r2SCAN+rVV10 shifted to the HSE06 gap predicts that FrGdHgS3 (space group Cmcm) has a refractive index na at 589 nm of 2.43, a refractive index along the b axis at 589 nm of 2.33 and a nc(589 nm) of 2.55.
r2SCAN+rVV10 shifted to the HSE06 gap predicts that AcPaS4 (space group P4/mmm) has a RI at 589 nm (polarization ⊥ c) of 3.50 and a nc(589 nm) of 3.17.
r2SCAN shifted to the HSE06 gap+SOC predicts that Li2PbGeSe4 (space group I-42m) has a RI at 589 nm (polarization ⊥ c) of 3.46 and a nc(589 nm) of 3.53.
r2SCAN shifted to the HSE06 gap gives cuspidine-type Nd4Al2O9 a nc(589 nm) of 1.86, a refractive index along the b axis at 589 nm of 1.87 and a refractive index along a* (λ = 589 nm) of 1.88.
r2SCAN+rVV10 shifted to the HSE06 gap predicts that FrAsH (space group C2/m) has a RI at 589 nm (38° from the c axis) of 2.23, a refractive index along the b axis at 589 nm of 2.37 and a n(589 nm) at 33° from the a axis of 2.63.
r2SCAN shifted to the HSE06 gap predicts that CaYAgS3 (space group C2/m) has a n(589 nm) at 10° from the a axis of 2.60, a refractive index along the b axis at 589 nm of 2.64 and a refractive index at 589 nm nearly normal to the ab plane of 2.66.
r2SCAN shifted to the HSE06 gap predicts that weberite-type Dy3TaO7 (space group C2221) has a refractive index na at 589 nm of 2.05, a refractive index along the b axis at 589 nm of 2.05 and a nc(589 nm) of 1.99.
r2SCAN shifted to the HSE06 gap gives Ba3CaBi2O9 (space group P-3m1) a RI at 589 nm (polarization ⊥ c) of 2.37 and a nc(589 nm) of 2.40.
r2SCAN+rVV10 shifted to the HSE06 gap gives aurivilliusite (Hg2OI) a RI (λ = 589 nm, ⊥ ab plane) of 2.71, a refractive index along the b axis at 589 nm of 2.98 and a refractive index na at 589 nm of 3.37.
r2SCAN shifted to the HSE06 gap+SOC gives RbAg2BiBr6 (space group R3) a RI at 589 nm (polarization ⊥ c) of 2.30 and a nc(589 nm) of 2.27.
r2SCAN+U shifted to the HSE06 gap predicts that Mn(SO4)F (space group C2/c) has a refractive index along the b axis at 589 nm of 1.70, a n(589 nm) at 55° from the a axis of 1.93 and a RI at 589 nm (27° from the c axis) of 2.21.
r2SCAN+rVV10 shifted to the HSE06 gap predicts that RbCuIn2Br8 (space group R-3) has a RI at 589 nm (polarization ⊥ c) of 2.04 and a nc(589 nm) of 1.97.
r2SCAN+rVV10 shifted to the HSE06 gap predicts that C3H14N2O11S2U (space group P2/c) has a refractive index along the b axis at 589 nm of 1.63, a RI at 589 nm (21° from the c axis) of 1.65 and a n(589 nm) at 31° from the a axis of 1.69.
r2SCAN+U shifted to the HSE06 gap gives Sr18Co12O35 (space group P1) a RI at 589 nm (30° from the c axis) of 2.16, a refractive index n at 60° from [010] (λ = 589 nm) of 2.21 and a refractive index na at 589 nm of 2.31.
r2SCAN shifted to the HSE06 gap predicts that Cs3Li2GaMo4O16 (space group I-42d) has a RI at 589 nm (polarization ⊥ c) of 1.87 and a nc(589 nm) of 1.81.
r2SCAN+rVV10 shifted to the HSE06 gap predicts that C6H6Cl2FeN2S2 (space group C2/c) has a refractive index along the b axis at 589 nm of 1.72, a n(589 nm) at 40° from the a axis of 1.88 and a RI at 589 nm (34° from the c axis) of 2.05.